DFT results

Task: estimate the DFT (r2SCAN) result for RbCoScS<sub>3</sub> (P2<sub>1</sub>/m).
Answer: mean electron mass 3.40 m_e

Q: What does r²SCAN+rVV10 give for C<sub>7</sub>H<sub>8</sub>AuBrN<sub>2</sub> (P-1)?
A: The mean electron mass is 1.30 m_e.

Task: estimate the DFT (r2SCAN) result for LiIn<sub>2</sub>GaF<sub>6</sub> (Fm-3m).
Answer: mean electron mass 0.48 m_e

Task: estimate the r²SCAN+rVV10 result for Cs<sub>2</sub>Er<sub>2</sub>NpSe<sub>6</sub> (C2/m).
Answer: mean electron mass 5.00 m_e

Task: estimate the r²SCAN+rVV10 result for Ba<sub>2</sub>ZnCl<sub>6</sub> (P2<sub>1</sub>/c).
Answer: mean electron mass 0.77 m_e

Q: What does r²SCAN+U give for SrNi(SeO<sub>4</sub>)<sub>2</sub> (R-3)?
A: The mean electron mass is 0.52 m_e.

Q: What does r²SCAN+rVV10 give for Ba<sub>3</sub>Al<sub>2</sub>Sb<sub>4</sub> (Pnma)?
A: The mean electron mass is 1.00 m_e.

Q: What does r²SCAN+rVV10 give for C<sub>8</sub>H<sub>20</sub>AuClN<sub>4</sub>O<sub>2</sub> (C2/c)?
A: The mean electron mass is 1.80 m_e.

Task: estimate the r²SCAN+rVV10 result for RbAg<sub>2</sub>BrCl<sub>2</sub> (P2<sub>1</sub>/m).
Answer: mean electron mass 0.51 m_e

Task: estimate the r²SCAN+rVV10 result for Rb<sub>3</sub>TbY<sub>2</sub>Te<sub>6</sub> (C2/m).
Answer: mean electron mass 0.50 m_e

Q: What does r²SCAN+rVV10 give for Cs<sub>2</sub>LaLuS<sub>4</sub> (P-3m1)?
A: The mean electron mass is 0.62 m_e.

Task: estimate the DFT (r2SCAN) result for SrYGa<sub>3</sub>O<sub>7</sub> (Cmm2).
Answer: mean electron mass 0.40 m_e